Simulation summary

bare Mo(110) versus amorphous Si3N4 with 4.3 NH2 and 4.3 NH per nm², initial uptake of bis(ethylbenzene)molybdenum after the inhibitor ethanol (100 Pa; a layer with a one-molecule gap in each cell wherever it stays), P_prec = 10 Pa | transition-state theory on optB88-vdW//r2SCAN+rVV10 (no better than guessing on published processes) (remark: r2SCAN+rVV10 missed its lab check on sticking probabilities; first steps on ideal surfaces, not a film's selectivity; one patch of a glass that a learned potential made; the slab has a lower form; this approach missed its lab check on selectivity; uptake on Mo(110) is rough; uptake on Si3N4 is rough) | log10[uptake rate on Mo(110) / uptake rate on Si3N4] at 150 °C: 7.6 | log10[uptake rate on Mo(110) / uptake rate on Si3N4] at 250 °C: 6.3 | log10[uptake rate on Mo(110) / uptake rate on Si3N4] at 350 °C: 5.5